Computed values

HSEsol gives Rb$_{16}$K$_7$CuRh$_8$Cl$_{48}$ (Cm, #8) a magnetic moment per atom of 0.0 μB/atom.

hybrid DFT (HSE06) gives Ba2TiSi2O8 (P4bm) a magnetic moment per atom of 0.0 μB/atom.

r2SCAN+rVV10 predicts that Hg$_3$CdS$_4$ (mercury cadmium sulfide) (I$\bar{4}$2m, #121) has a magnetic moment per atom of 0.0 μB/atom.

DFT (r2SCAN) gives Gd3Mo6SbO24 (P1) (remark: the magnetic order is undecided) a magnetic moment per atom of 0.6 μB/atom.

hybrid DFT (HSE06) gives Ca$_3$Ga$_2$O$_6$ (calcium gallium oxide) (Pc, #7) a magnetic moment per atom of 0.0 μB/atom.

r2SCAN+rVV10 gives LaCu$_4$Zn$_2$ intermetallic (I4/mmm, #139) a magnetic moment per atom of 0.0 μB/atom.

r2SCAN+D4 predicts that AgHgBr$_3$ (silver mercury bromide) (C2/m, #12) has a magnetic moment per atom of 0.0 μB/atom.

r2SCAN+rVV10 gives Al$_2$CS (I$\bar{4}$2d, #122) a magnetic moment per atom of 0.0 μB/atom.

DFT (r2SCAN) gives Mg$_4$Al$_3$Cr$_4$AsS$_{16}$ (P2/m, #10) a magnetic moment per atom of 0.0 μB/atom.

DFT (r2SCAN) gives Y2HfCu4Ge4 (Immm) a magnetic moment per atom of 0.0 μB/atom.

DFT (r2SCAN) predicts that CuBi$_2$As (copper bismuth arsenide) (P4/mmm, #123) has a magnetic moment per atom of 0.0 μB/atom.

DFT (r2SCAN) gives CsSmW$_2$O$_8$ (cesium samarium tungsten oxide) (C2/c, #15) (remark: 4f moments left out) a magnetic moment per atom of 0.0 μB/atom.

r2SCAN+rVV10 gives Bi$_2$O$_2$Te (I4/mmm, #139) a magnetic moment per atom of 0.0 μB/atom.

DFT (r2SCAN) predicts that Mg$_2$PdAl$_3$ intermetallic (R$\bar{3}$m, #166) has a magnetic moment per atom of 0.0 μB/atom.

hybrid DFT (HSE06) predicts that KPO$_3$ (Pnma, #62) has a magnetic moment per atom of 0.0 μB/atom.

DFT (r2SCAN) predicts that SrPdZn intermetallic (Pnma, #62) has a magnetic moment per atom of 0.0 μB/atom.

DFT (r2SCAN) predicts that Ga12Si36C36AsN11 (Cm) has a magnetic moment per atom of 0.0 μB/atom.

DFT (r2SCAN) predicts that Sc$_6$AuZn$_5$ intermetallic (Cmmm, #65) has a magnetic moment per atom of 0.0 μB/atom.

DFT (r2SCAN) gives ScPtAl2 (Cmcm) a magnetic moment per atom of 0.0 μB/atom.

DFT (r2SCAN) predicts that Li$_3$Nb$_6$O$_{11}$ (lithium niobium oxide) (P$\bar{3}$m1, #164) (remark: the magnetic order is undecided) has a magnetic moment per atom of 0.1 μB/atom.

vdW-DF-cx gives PrBi$_2$O$_4$Cl (P4/mmm, #123) (remark: 4f moments left out) a magnetic moment per atom of 0.0 μB/atom.

DFT (r2SCAN) gives RhTaO$_4$ (rhodium tantalum oxide) (I4$_1$md, #109) a magnetic moment per atom of 0.0 μB/atom.

hybrid DFT (HSE06) predicts that BaSr7Bi16O48 (P-31m) has a magnetic moment per atom of 0.0 μB/atom.

DFT (r2SCAN) gives Cs$_4$MgCl$_6$ (cesium magnesium chloride) (R$\bar{3}$c, #167) a magnetic moment per atom of 0.0 μB/atom.